At the r²SCAN+rVV10//rev-vdW-DF2 level, SiHCl2 adsorbed on Si-terminated IrSi(011) (axes b < a < c) (remark: the same calculation in rev-vdW-DF2 missed its lab check; some starts fell apart, so it may be short-lived) shows a formation energy w.r.t. HCl(g) + SiH4(g) + H2(g) of -3.62 eV.